First-principles data

With Boltzmann equation in r²SCAN+rVV10, we obtain for HfTi2N3Cl3 (P2/c) (temperature: 300) a direction-averaged lattice contribution to the thermal conductivity at 300 K from Boltzmann transport theory at the r2SCAN level of 6.61 W/(m K), a lattice thermal conductivity along the least conductive direction at 300 K (BTE, r2SCAN) of 1.12 W/(m K), a ratio of maximum to minimum directional lattice thermal conductivity at 300 K from the Boltzmann transport equation with the r2SCAN functional of 9.53, a mean phonon Γ/ω at 300 K (r2SCAN BTE) of 2.0 % and a coherence fraction κC/(κP + κC) at 300 K from r2SCAN BTE calculations of 4 %.

Calculations on RaIn2Po4 (I422) (temperature: 300) with Boltzmann equation in r²SCAN yield a direction-averaged lattice contribution to the thermal conductivity at 300 K from Boltzmann transport theory at the r2SCAN level of 0.73 W/(m K), a lattice thermal conductivity along the least conductive direction at 300 K (BTE, r2SCAN) of 0.49 W/(m K), a ratio of maximum to minimum directional lattice thermal conductivity at 300 K from the Boltzmann transport equation with the r2SCAN functional of 2.43, a mean phonon Γ/ω at 300 K (r2SCAN BTE) of 2.3 % and a coherence fraction κC/(κP + κC) at 300 K from r2SCAN BTE calculations of 7 %.